DFT results

| Crystal | System | Theory | Remark | Result |
|---|---|---|---|---|
| amorphous In-Zn oxide (In:Zn = 1:1) | O atom (neighbours Zn at 2.04 Å (which has 4 O), Zn at 2.05 Å (4 O), Zn at 2.07 Å (4 O), In at 2.07 Å (4 O); 2.31 Å from the defect) at an O vacancy (charge +2; the missing O was bonded to 2 In and 2 Zn; nearest metals In at 2.1 Å, In at 2.2 Å, Zn at 2.4 Å, Zn at 2.7 Å and Zn at 3.3 Å) | HSE06 on r2SCAN geometries | such values missed their lab check; a learned potential made the glass | quadrupole coupling C_Q of ¹⁷O -4.46 MHz; field-gradient asymmetry η 0.17 |
| amorphous oxide of Ga and Zn in the atomic ratio 5:1 | O atom (bonded to 2 Ga and 1 Zn; 3.79 Å from the defect) at interstitial H (charge -1; as H on metal; nearest metals Ga at 1.6 Å, Ga at 1.6 Å, Ga at 2.9 Å, Ga at 3.0 Å and Ga at 3.3 Å) | HSE06 on r2SCAN geometries | such values missed their lab check; a learned potential made the glass; usually not the lowest form at this charge | quadrupole coupling C_Q of ¹⁷O 5.56 MHz |
| amorphous oxide with a metal composition of In:Ga:Zn = 1:4:1 | O atom (bonded to 2 Ga and 1 Zn; 3.37 Å from the defect) at interstitial H (charge +1; as a hydroxyl; nearest metals Ga at 2.4 Å, Zn at 2.5 Å, In at 2.6 Å, In at 2.8 Å and Zn at 3.4 Å) | r2SCAN meta-GGA | such values missed their lab check; a learned potential made the glass | quadrupole coupling C_Q of ¹⁷O 5.79 MHz; field-gradient asymmetry η 0.60 |